{"formula": "CdNaAgSnSe4", "sg": "C2, monoclinic", "case": "at 2 GPa", "xc": "PBE", "cell volume per atom [Å^3/atom]": 25.8}
{"formula": "Cu3Ag3Sn2", "sg": "Pmm2", "xc": "PBEsol", "cell volume per atom [Å^3/atom]": 16.1}